DFT (PBEsol) gives Zn substituting for Al at the Σ5 (310)[001] symmetric tilt grain boundary in L12 Al3Sc (0.95 solute atoms per nm²) (remark: not checked against measurements) a segregation energy from the same sort of site in bulk Al3Sc (negative if bound) (most stable site) of -0.25 eV.